DFT (r2SCAN) run on LaNiAuAl5 (space group Imm2) finished: ε″ (interband, 3 eV) = 17, ε″ (interband, 5 eV) = 7.6
DFT (r2SCAN) run on LaY2Ag2 (space group Cmcm) finished: ε″ (interband, 0.5 eV) = 81, ε″ (interband, 0.75 eV) = 55, ε″ (interband, 1 eV) = 31, ε″ (interband, 1.25 eV) = 21, ε″ (interband, 1.5 eV) = 16, ε″ (interband, 2 eV) = 13
DFT (r2SCAN) run on Ni5Ga2Al (space group Cmmm) finished: ε″ (interband, 0.5 eV) = 66, ε″ (interband, 0.75 eV) = 56, ε″ (interband, 1 eV) = 43, ε″ (interband, 1.25 eV) = 41, ε″ (interband, 1.5 eV) = 32, ε″ (interband, 2 eV) = 16
DFT (r2SCAN) run on MgAuP (space group P3m1) finished: ε″ (interband, 0.5 eV) = 0.00, ε″ (interband, 0.75 eV) = 1.9, ε″ (interband, 1 eV) = 12, ε″ (interband, 1.25 eV) = 4.9, ε″ (interband, 1.5 eV) = 2.9, ε″ (interband, 2 eV) = 4.2
DFT (r2SCAN) run on Sc2CoZn3 (space group R-3m) finished: ε″ (interband, 3 eV) = 11, ε″ (interband, 5 eV) = 7.4
DFT (r2SCAN) run on ZrPdAuGa (space group F-43m) finished: ε″ (interband, 3 eV) = 11, ε″ (interband, 5 eV) = 14
DFT (r2SCAN) run on Hf4CTe5 (space group C2/m) finished: ε″ (interband, 3 eV) = 9.0, ε″ (interband, 5 eV) = 9.8
DFT (r2SCAN) run on Pd6AuBi (space group P4/mmm) finished: ε″ (interband, 3 eV) = 12, ε″ (interband, 5 eV) = 5.7